{"compound": "orthorhombic Rh₃InO₆", "space_group": "Cmmm", "method": "DFT (r2SCAN)", "electrons per atom (filled shells, O 2p)": 4.8, "band centre from the Fermi level (filled shells, O 2p) [eV]": -4.35}
{"compound": "tetragonal InTiHf₂", "space_group": "P4/mmm", "method": "DFT (r2SCAN)", "electrons per atom (filled shells, In 5p)": 2.6, "band centre from the Fermi level (filled shells, In 5p) [eV]": -2.73}
{"compound": "monoclinic BiSn₂Mg₄", "space_group": "P2₁/m", "method": "DFT (r2SCAN)", "electrons per atom (filled shells, Sn 5s)": 1.7, "band centre from the Fermi level (filled shells, Sn 5s) [eV]": -7.33, "electrons per atom (filled shells, Sn 5p)": 3.7, "band centre from the Fermi level (filled shells, Sn 5p) [eV]": -2.65, "electrons per atom (filled shells, Bi 6s)": 1.9, "band centre from the Fermi level (filled shells, Bi 6s) [eV]": -10.97}
{"compound": "trigonal V₈Nb₃Sb", "space_group": "P3m1", "method": "DFT (r2SCAN)", "electrons per atom (filled shells, Nb 4d)": 4.4, "band centre from the Fermi level (filled shells, Nb 4d) [eV]": -1.71, "electrons per atom (filled shells, V 3d)": 4.0, "band centre from the Fermi level (filled shells, V 3d) [eV]": -1.42, "electrons per atom (filled shells, Sb 5s)": 1.5, "band centre from the Fermi level (filled shells, Sb 5s) [eV]": -10.82}
{"compound": "tetragonal AlCaBa", "space_group": "I4mm", "method": "DFT (r2SCAN)", "electrons per atom (filled shells, Ba 5p)": 6.0, "band centre from the Fermi level (filled shells, Ba 5p) [eV]": -14.30, "electrons per atom (filled shells, Al 3p)": 3.0, "band centre from the Fermi level (filled shells, Al 3p) [eV]": -1.20}
{"compound": "tetragonal CuCoSc₂", "space_group": "P4/mmm", "method": "DFT (r2SCAN)", "electrons per atom (filled shells, Sc 3d)": 2.0, "band centre from the Fermi level (filled shells, Sc 3d) [eV]": -1.86, "electrons per atom (filled shells, Co 3d)": 7.9, "band centre from the Fermi level (filled shells, Co 3d) [eV]": -1.94, "electrons per atom (filled shells, Cu 3d)": 9.7, "band centre from the Fermi level (filled shells, Cu 3d) [eV]": -3.34}
{"compound": "tetragonal TiGdNaO₄", "space_group": "P4/nmm", "method": "DFT (r2SCAN)", "electrons per atom (filled shells, O 2p)": 4.9, "band centre from the valence band top (filled shells, O 2p) [eV]": -2.02}
{"compound": "Y2Rh5AlB2", "space_group": "P4/mbm", "method": "DFT (r2SCAN)", "electrons per atom (filled shells, Y 4d)": 2.0, "band centre from the Fermi level (filled shells, Y 4d) [eV]": -3.26, "electrons per atom (filled shells, Rh 4d)": 8.3, "band centre from the Fermi level (filled shells, Rh 4d) [eV]": -3.04, "electrons per atom (filled shells, Al 3p)": 2.2, "band centre from the Fermi level (filled shells, Al 3p) [eV]": -3.18}
{"compound": "rhombohedral Zn₁₇Gd₂", "space_group": "R3̄m", "method": "DFT (r2SCAN)", "electrons per atom (filled shells, Gd 5d)": 3.2, "band centre from the Fermi level (filled shells, Gd 5d) [eV]": -2.14, "electrons per atom (filled shells, Gd 4f)": 7.0, "band centre from the Fermi level (filled shells, Gd 4f) [eV]": -5.49, "electrons per atom (filled shells, Zn 3d)": 10, "band centre from the Fermi level (filled shells, Zn 3d) [eV]": -7.75}
{"compound": "Ba6Er2Ga4O15", "space_group": "P2/c", "method": "DFT (r2SCAN)", "electrons per atom (filled shells, Ga 4p)": 0.8, "band centre from the valence band top (filled shells, Ga 4p) [eV]": -2.55, "electrons per atom (filled shells, O 2p)": 5.1, "band centre from the valence band top (filled shells, O 2p) [eV]": -1.30}
{"compound": "rhombohedral Hf₃CdRb₂O₈", "space_group": "R3m", "method": "DFT (r2SCAN)", "electrons per atom (filled shells, O 2p)": 5.0, "band centre from the valence band top (filled shells, O 2p) [eV]": -1.97}
{"compound": "monoclinic SnZnAu₆Ba₂", "space_group": "C2/m", "method": "DFT (r2SCAN)", "electrons per atom (filled shells, Ba 5p)": 6.0, "band centre from the Fermi level (filled shells, Ba 5p) [eV]": -14.13, "electrons per atom (filled shells, Au 5d)": 9.8, "band centre from the Fermi level (filled shells, Au 5d) [eV]": -4.54, "electrons per atom (filled shells, Zn 3d)": 10, "band centre from the Fermi level (filled shells, Zn 3d) [eV]": -7.56}
{"compound": "monoclinic Ba₆Te₃SeS₂", "space_group": "C2/m", "method": "r2SCAN+rVV10", "electrons per atom (filled shells, Se 4p)": 5.5, "band centre from the valence band top (filled shells, Se 4p) [eV]": -1.32, "electrons per atom (filled shells, S 3p)": 5.5, "band centre from the valence band top (filled shells, S 3p) [eV]": -1.46}
{"compound": "FrTl5I6", "space_group": "C2/m", "method": "r2SCAN+rVV10", "electrons per atom (filled shells, Tl 6s)": 2.0, "band centre from the valence band top (filled shells, Tl 6s) [eV]": -4.04, "electrons per atom (filled shells, Tl 6p)": 0.9, "electrons per atom (filled shells, I 5p)": 5.3, "band centre from the valence band top (filled shells, I 5p) [eV]": -1.39}
{"compound": "monoclinic CuAlS₂O₈", "space_group": "C2/m", "method": "DFT (r2SCAN)", "electrons per atom (filled shells, O 2p)": 4.7, "band centre from the valence band top (filled shells, O 2p) [eV]": -5.67}
{"compound": "Rb2Ni2PdS4", "space_group": "Fmmm", "method": "DFT (r2SCAN)", "electrons per atom (filled shells, S 3p)": 4.7, "band centre from the valence band top (filled shells, S 3p) [eV]": -3.44}
{"compound": "YClF2", "space_group": "Cmcm", "method": "DFT (r2SCAN)", "electrons per atom (filled shells, Y 4d)": 1.0, "band centre from the valence band top (filled shells, Y 4d) [eV]": -3.68, "electrons per atom (filled shells, Cl 3p)": 5.5, "band centre from the valence band top (filled shells, Cl 3p) [eV]": -1.30, "electrons per atom (filled shells, F 2p)": 5.6, "band centre from the valence band top (filled shells, F 2p) [eV]": -3.76}
{"compound": "tetragonal Sn₂CuHf", "space_group": "P4/nmm", "method": "DFT (r2SCAN)", "electrons per atom (filled shells, Sn 5p)": 2.9, "band centre from the Fermi level (filled shells, Sn 5p) [eV]": -3.39}
{"compound": "trigonal V₂AlF₉", "space_group": "P3̄m1", "method": "r2SCAN+U", "electrons per atom (filled shells, Al 3p)": 0.5, "band centre from the valence band top (filled shells, Al 3p) [eV]": -6.28, "electrons per atom (filled shells, V 3d)": 2.9, "band centre from the valence band top (filled shells, V 3d) [eV]": -2.37, "electrons per atom (filled shells, F 2p)": 5.6, "band centre from the valence band top (filled shells, F 2p) [eV]": -4.84}
{"compound": "monoclinic BiPS₄", "space_group": "P2₁/c", "method": "r2SCAN+rVV10", "electrons per atom (filled shells, Bi 6s)": 2.0, "band centre from the valence band top (filled shells, Bi 6s) [eV]": -9.59, "electrons per atom (filled shells, Bi 6p)": 2.1, "electrons per atom (filled shells, P 3p)": 2.8, "electrons per atom (filled shells, S 3p)": 4.5, "band centre from the valence band top (filled shells, S 3p) [eV]": -2.19}
{"compound": "monoclinic Zr₂Se₃", "space_group": "C2/c", "method": "DFT (r2SCAN)", "electrons per atom (filled shells, Zr 4d)": 3.0, "electrons per atom (filled shells, Se 4p)": 4.5, "band centre from the Fermi level (filled shells, Se 4p) [eV]": -4.20}
{"compound": "monoclinic PaYSr₂N₄", "space_group": "P2/m", "method": "DFT (r2SCAN)", "electrons per atom (filled shells, N 2p)": 4.2, "band centre from the valence band top (filled shells, N 2p) [eV]": -1.54}
{"compound": "hexagonal SnInMn₄C₂", "space_group": "P6̄m2", "method": "DFT (r2SCAN)", "electrons per atom (filled shells, Mn 3d)": 5.6, "band centre from the Fermi level (filled shells, Mn 3d) [eV]": -2.98, "electrons per atom (filled shells, In 5s)": 1.1, "band centre from the Fermi level (filled shells, In 5s) [eV]": -6.32, "electrons per atom (filled shells, In 5p)": 2.3, "band centre from the Fermi level (filled shells, In 5p) [eV]": -3.97}
{"compound": "Sr2NiCu6Zn", "space_group": "C2/m", "method": "DFT (r2SCAN)", "electrons per atom (filled shells, Ni 3d)": 9.0, "band centre from the Fermi level (filled shells, Ni 3d) [eV]": -1.34, "electrons per atom (filled shells, Cu 3d)": 9.8, "band centre from the Fermi level (filled shells, Cu 3d) [eV]": -3.14, "electrons per atom (filled shells, Zn 3d)": 10, "band centre from the Fermi level (filled shells, Zn 3d) [eV]": -7.53}
{"compound": "orthorhombic WKO₂F₃", "space_group": "Imma", "method": "DFT (r2SCAN)", "electrons per atom (filled shells, F 2p)": 5.6, "band centre from the valence band top (filled shells, F 2p) [eV]": -3.64}
{"compound": "HfCr3Pt12", "space_group": "P4/mmm", "method": "DFT (r2SCAN)", "electrons per atom (filled shells, Hf 5d)": 2.9, "band centre from the Fermi level (filled shells, Hf 5d) [eV]": -3.95, "electrons per atom (filled shells, Cr 3d)": 4.9, "band centre from the Fermi level (filled shells, Cr 3d) [eV]": -2.04, "electrons per atom (filled shells, Pt 5d)": 8.9, "band centre from the Fermi level (filled shells, Pt 5d) [eV]": -3.64}
{"compound": "trigonal CdAs₂O₆", "space_group": "P3̄1m", "method": "DFT (r2SCAN)", "electrons per atom (filled shells, Cd 4d)": 9.9, "band centre from the valence band top (filled shells, Cd 4d) [eV]": -5.46, "electrons per atom (filled shells, As 4s)": 0.7, "band centre from the valence band top (filled shells, As 4s) [eV]": -9.36, "electrons per atom (filled shells, As 4p)": 1.2, "band centre from the valence band top (filled shells, As 4p) [eV]": -5.17}
{"compound": "RbC4O3SF9", "space_group": "P21/c", "method": "r2SCAN+rVV10", "electrons per atom (filled shells, S 3p)": 1.6, "band centre from the valence band top (filled shells, S 3p) [eV]": -6.16, "electrons per atom (filled shells, F 2p)": 5.2, "band centre from the valence band top (filled shells, F 2p) [eV]": -5.46}
{"compound": "monoclinic ZrCeBa₂S₆", "space_group": "P2₁/c", "method": "r2SCAN+rVV10", "electrons per atom (filled shells, S 3p)": 4.9, "band centre from the valence band top (filled shells, S 3p) [eV]": -1.52}
{"compound": "monoclinic ZnLi₄Cl₆", "space_group": "Cc", "method": "DFT (r2SCAN)", "electrons per atom (filled shells, Zn 3d)": 10, "band centre from the valence band top (filled shells, Zn 3d) [eV]": -4.74, "electrons per atom (filled shells, Cl 3p)": 5.7, "band centre from the valence band top (filled shells, Cl 3p) [eV]": -1.24}
{"compound": "hexagonal PuCeCl₆", "space_group": "P6̄", "method": "r2SCAN+U", "electrons per atom (filled shells, Cl 3p)": 5.4, "band centre from the valence band top (filled shells, Cl 3p) [eV]": -2.89}
{"compound": "tetragonal Ag₈Cr", "space_group": "I4/mmm", "method": "DFT (r2SCAN)", "electrons per atom (filled shells, Cr 3d)": 5.0, "band centre from the Fermi level (filled shells, Cr 3d) [eV]": -1.47, "electrons per atom (filled shells, Ag 4d)": 9.9, "band centre from the Fermi level (filled shells, Ag 4d) [eV]": -4.84}